Computed values

crystal & space group & system & functional & remark & result \\
\hline
MoS$_{2}$ & - & two-dimensional structure, two layers, parallel, S over S & HSE03 & - & calculated lowest direct band-gap energy E$_{dir}$ 2.198 eV \\
InBSb$_{2}$ & P-4m2, no. 115 & - & r2SCAN & - & a-axis length 4.095 Å; unit-cell edge length c 6.191 Å; ρ$_{calc}$ 5.903 g/cm^3; avg. NN distance r$_{NN}$ 2.486 Å; average distance from In to its 4 nearest neighbors 2.763 Å \\
TiCoPtCu & Pmmm, no. 47 & - & PBEsol & - & formation enthalpy -0.5 eV/atom \\
MoReS$_{2}$Se$_{2}$ & Cm, no. 8 & - & PBE+D3(BJ) & - & density of states N(E) averaged over approximately E$_{F}$ ± 0.4 eV 0.398 states/eV per atom \\
Sc$_{4}$AlInN$_{6}$ & Pmmm, no. 47 & 1 + 1 superlattice & PET-OMAD-S (machine-learned potential) & - & formation enthalpy -1.5 eV/atom \\
CdHgSe$_{2}$ & P3m1, no. 156 & 3 + 3 superlattice & PBEsol & - & V/N 29 Å³ per atom \\
AlFe$_{2}$ & Fd-3m, no. 227 & - & EAM (force field) & - & V/N 14 Å³ per atom \\
CoNiCu2Al4 & P4/mmm & 1 + 1 superlattice & r2SCAN & - & total magnetic moment per atom 0.1 μ_B/atom \\
Ti$_{2}$Cr$_{2}$CN$_{3}$ & Cmmm, no. 65 & 1 + 1 superlattice & MACE-MPA-0 (machine-learned potential) & - & elastic-constant Debye temperature T$_{D}$ 706.6 K \\
Rb2Li2SeS & P21/m & 4 + 4 superlattice & r2SCAN & - & V/N 25 Å³ per atom \\
PtSSe & - & two-dimensional structure & rSCAN & - & calculated lowest direct band-gap energy E$_{dir}$ 1.837 eV \\
HfZrCo4 & F-43m & 1 + 1 superlattice & TPSS & - & formation enthalpy -0.3 eV/atom \\
NaBiTeSe & P3m1, no. 156 & 1 + 1 superlattice & PBE & - & effective mass of electrons 0.51 m_0 \\
LiBiS$_{2}$ & P4/mmm, no. 123 & - & MACE-MPA-0 (machine-learned potential) & - & V/N 22 Å³ per atom \\
Sn$_{2}$Ge$_{2}$SSe$_{3}$ & Pm, no. 6 & 4 + 4 superlattice & rev-vdW-DF2 & doubtful: the k-points may have missed a band edge, or a crossing of bands & effective mass of electrons 0.23 m_0 \\
InGaSeTe & - & two-dimensional structure, two layers, turned 180°, Se over In & r²SCAN+D3(BJ) & - & calculated lowest direct band-gap energy E$_{dir}$ 0.552 eV \\
Mn$_{6}$ZnHgCN & P4mm, no. 99 & 1 + 1 superlattice & MACE-MPA-0 (machine-learned potential) & - & bulk modulus B$_{0}$ 134 GPa \\
TaS$_{2}$ & - & two-dimensional structure & r²SCAN+D3(BJ) & - & a-axis length 3.374 Å; avg. NN distance r$_{NN}$ 2.468 Å; vertical distance between the top and bottom atoms 3.031 Å \\
Ta$_{3}$Nb$_{3}$As$_{2}$P$_{4}$ & Imm2, no. 44 & 1 + 1 superlattice & PBE & - & average distance from Ta to its 6 nearest neighbors 2.573 Å \\
CrFeC$_{2}$ & P-6m2, no. 187 & - & LDA & - & density of states N(E) averaged over approximately E$_{F}$ ± 0.4 eV 0.765 states/eV per atom; spin polarization P close to the Fermi level 10.44 %; largest local magnetic moment (spin contribution) 1.114 μB \\
Fe$_{2}$Sb$_{2}$PS & Pm, no. 6 & - & TPSS & doubtful: it includes the strain energy of another functional's geometry & formation enthalpy -0.2 eV/atom \\
HfSe2 & - & sheet, two layers, parallel, Se over a deeper Se & PBE+D3(BJ) & - & E$_{vac}$ − E$_{CBM}$ 5.0 eV \\
HCdOBr & P6$_{3}$mc, no. 186 & - & PBEsol & - & directionally averaged hole effective mass (harmonic mean) 1.052 m_0 \\
MgZnSn$_{2}$O$_{6}$ & Pm, no. 6 & 2 + 2 superlattice & SevenNet-0+D3(BJ) (machine-learned potential) & - & V/N 12 Å³ per atom \\